An In atom (bonded to 5 O; 3.43 Å from the defect) at an O vacancy holding two H (charge +2; as one H on metal and a hydroxyl; the missing O was bonded to 2 In and 2 Zn; nearest metals Zn at 1.7 Å, Zn at 1.9 Å, In at 2.9 Å, In at 3.4 Å and Ga at 3.5 Å) in melt-quenched amorphous InGaZnO4 (quench rate 270 K/ps) was studied in LAK on r2SCAN geometries (remark: such values missed their lab check, which had only other elements; a learned potential made the glass; includes a lasting rearrangement of the glass; the sign means little, as η is near 1), where its quadrupole coupling C_Q of ¹¹⁵In equals -224 MHz.

Within PBE0-D3(BJ)//ωB97X-D3(BJ), the gas-phase dissociative electron attachment e⁻ + TeMe(NHMe) → TeMe⁻ + NHMe (remark: not checked against measurements) is found to have a thermochemical threshold energy at 0 K of 0.26 eV.

Within RPBE//rev-vdW-DF2, the reaction CH2C(C)C(CH)CH2* + O* → CH2C(C)C(C)CH2* + OH* on Ru(10-15) is found to have an activation barrier from the separately adsorbed reactants of 1.55 eV.

Within RPBE//rev-vdW-DF2, the decomposition of adsorbed SiBr3Cl to adsorbed SiBr3 and adsorbed Cl on silicon-terminated TiSi(210) (indexed with b < c < a) (remark: the path may rise further; only an estimate, as no saddle converged; the reactant is unbound in this method, so this means little) is found to have an activation barrier from the adsorbed reactant of 0.32 eV.

one Zr atom on free-standing monolayer h-BN with a divacancy (at the transition state for passing through) was studied in r2SCAN+rVV10 (remark: an electronic state is unsure), where its deformation energy of the sheet equals 1.62 eV.

Within r2SCAN-D4//ωB97X-D3(BJ), gaseous nBuSH (name: 1-butanethiol) (remark: not checked against measurements; the ion is at best metastable) is found to have an adiabatic electron affinity (the anion is in loosely held pieces) of -0.38 eV and an anion vertical detachment energy (the anion is in loosely held pieces) of 2.35 eV.

Within PBEsol on r2SCAN+rVV10 geometries, a wurtzite GaN(0001) thin film sandwiched between NiAl(110) electrodes under short-circuit conditions (8 cation planes thick, CsCl-type NiAl strained to fit the film, abrupt single-domain model) (remark: the same calculation in HSE06 missed its lab check; a band edge is near the Fermi level in r2SCAN+rVV10, so carriers may spill into the film; in GaN, electron barriers came out too high and hole barriers too low) is found to have an electron barrier (interface that the polarization points away from) of 0.11 eV, an electron barrier (interface that the polarization points toward) of 0.87 eV, a hole barrier (interface that the polarization points away from) of 1.79 eV and a hole barrier (interface that the polarization points toward) of 1.03 eV.

The etch step *MoCl3 + *Cl → MoCl4(g) (the Mo is an adatom, and takes Cl from the terrace) on Mo(110) with 3.6×10¹⁴ cm⁻² Cl adsorbed on the terrace (1.12 nm² cell) was studied in r2SCAN+rVV10 (remark: not checked against measurements; the open-shell product is less sure), where its overall barrier (largest rise from any state to a later one, desorption included) equals 5.84 eV.

The reaction MoO2Cl2 → MoO2Cl* + Cl* (dissociative adsorption) on GaAs(110) clean surface (1.35 nm² cell) was studied in rev-vdW-DF2//r2SCAN+rVV10 (remark: not checked against measurements), where its adsorption energy before reaction (negative if bound) equals -1.21 eV and its reaction energy (from the separated reactants to the product) equals -1.51 eV.

Within HSE06 on r2SCAN geometries, an O atom (bonded to 3 In at 2.14 to 2.18 Å) in amorphous InGaO_x (In/Ga = 3/1) (defect-free, quenched sample 2) (remark: such values missed their lab check; a learned potential made the glass; the sign means little, as η is near 1) is found to have a quadrupole coupling C_Q of ¹⁷O of -3.84 MHz.

the aqueous conversion of [LaF(OH)(H2O)6]⁺ (distorted dodecahedral, singlet) to [LaF(OH)(H2O)2]⁺ (tetrahedral, singlet) (balanced by liquid water) was studied in ωB97M-V/SMD//B3LYP-D4 with no outer waters (remark: not checked against measurements), where its standard Gibbs energy change at 25 °C equals -4.9 kJ/mol.

Substitutional Al solute on the Cu site at a coherent (111) twin boundary in Cu (space group Fm-3m, #225) was studied in r²SCAN, where its Bader charge of Al (on the site nearest the fault plane) equals 1.74 e, its distance from Al to its nearest atom (on the site nearest the fault plane) equals 2.541 Å, its Bader charge of Al (far from the fault) equals 1.76 e, its distance from Al to its nearest atom (far from the fault) equals 2.541 Å and its relaxation volume (far from the fault) equals 2.6 Å³.

Within ωB97M-V//ωB97X-D3(BJ), gas-phase cleavage of the parent ion SiF2BrI⁺ into the fragment ion SiF2I⁺ and atomic Br (remark: not checked against measurements) is found to have a dissociation energy at 0 K of 1.92 eV.

the gas-phase dissociative electron attachment e⁻ + SiMe3(OCH2CF3) → SiMe2(OCH2CF3)⁻ + CH3 was studied in r2SCAN-D4//ωB97X-D3(BJ) (remark: not checked against measurements), where its thermochemical threshold energy at 0 K equals 2.49 eV.

Within RPBE//r2SCAN+rVV10, the etch reaction Rh(s) + HCOOH(g) → Rh(HCOO)(g) + 0.5 H2(g) of bulk Rh (space group Fm-3m) (remark: only r2SCAN+rVV10 has a lab check's verdict) is found to have an overall reaction energy per atom removed of 4.05 eV.

An N atom (in C6H15HfN2; bonded to 2 C and Hf) of the adsorbed product of the step O-Hf(NEtMe)3* → O-Hf(NEtMe)(NMeCHMe)* + HNEtMe (earlier: Hf(NEtMe)4 binds at O-H and loses NEtMe as HNEtMe) on SiO2(101) (α-cristobalite, single SiOH: 4.9 nm⁻²) (coverage 0.61 per nm²) was studied in PBEsol ΔSCF on r2SCAN+rVV10 geometries (remark: not checked against measurements; the product may have lower forms), where its core-level N 1s binding-energy shift (relative to N bonded to 2 C and Hf in gaseous Hf(NEtMe)4) equals -0.20 eV.

Within r2SCAN-D4//PBE0-D3(BJ), the gas-phase reaction Si(nPr)(OMe)3 + H2O → Si(OH)(OMe)3 + C3H8 is found to have a reaction enthalpy at 298 K of -115.4 kJ/mol.

Within non-spin-polarized r2SCAN+rVV10//rev-vdW-DF2, the conversion of adsorbed IrH(CO)3 and adsorbed hydrogen into adsorbed Ir(CO)3 and adsorbed H2 on Ir(111) (remark: the same calculation in rev-vdW-DF2 missed its lab check; these minima needn't be the lowest) is found to have a forward barrier from the local minimum just before the transition state of 1.086 eV and a reverse barrier from the local minimum just after the transition state of 0.078 eV.

gaseous CClI2⁺ (singlet, cation of: chlorodiiodomethyl radical) was studied in ωB97X-D3(BJ), where its harmonic wavenumber (mode 1 of 6 in ascending order) equals 138 cm-1, its harmonic wavenumber (mode 2 of 6 in ascending order) equals 206 cm-1, its harmonic wavenumber (mode 3 of 6 in ascending order) equals 339 cm-1, its harmonic wavenumber (mode 4 of 6 in ascending order) equals 409 cm-1, its harmonic wavenumber (mode 5 of 6 in ascending order) equals 845 cm-1 and its harmonic wavenumber (mode 6 of 6 in ascending order) equals 987 cm-1.

H hopping between interstitial positions in Nb (path: the lowest for long-range travel) was studied in r²SCAN (remark: an unconfirmed saddle), where its migration barrier equals 0.13 eV.

An O atom (bonded to 2 Ga and 1 Zn; 3.18 Å from the defect) at an O vacancy (charge 0; the missing O was bonded to 2 Ga and 2 Zn; nearest metals Ga at 1.4 Å, Ga at 1.6 Å, Zn at 2.3 Å, Zn at 2.8 Å and Zn at 2.9 Å) in amorphous GaZnO_x (Ga/Zn = 1/1) was studied in r²SCAN (remark: such values missed their lab check; a learned potential made the glass), where its quadrupole coupling C_Q of ¹⁷O equals 4.94 MHz and its field-gradient asymmetry η equals 0.64.

the aqueous cleavage of the In-N bond of In(OH)F(H2O)-NHIn(OH)2(H2O) (a cluster model of InN) by F⁻ (3 further explicit waters, etchant at 1 mol/L, a path on which the metal first binds the new group) was studied in r2SCAN-D4/SMD//B3LYP-D4 (remark: this method missed its lab check; the change with temperature is unreliable; the metal has fewer neighbors than in many solids, so may react far more easily than its film; the metal may hold too few waters; ωB97M-V's barriers on metals are below measured ones; forms with a further bridge, which can be much lower, were left out), where its log10 of the Eyring rate per bond in s⁻¹ (80 °C, 1 mol/L of etchant) equals 3.7.

Within ωB97X-D3(BJ), gaseous Mo(NtBu)H (name: (tert-butylimido)hydridomolybdenum) is found to have a zero-point energy of 3.592 eV.

the gas-phase reaction CH3CHCH2 → CH2CH + CH3 was studied in ωB97M(2)//PBE0-D3(BJ) (remark: not checked against measurements), where its reaction enthalpy at 298 K equals 430.4 kJ/mol.